DFT results

* gaseous PhSH, name: benzenethiol: ωB97X-D3(BJ) net Hirshfeld charge on the SH fragment 0.02 e, Hirshfeld charge on the C atom not bonded to H -0.03 e, least positive Hirshfeld partial charge among the CH groups -0.01 e, max. signed Hirshfeld charge on one CH group 0.00 e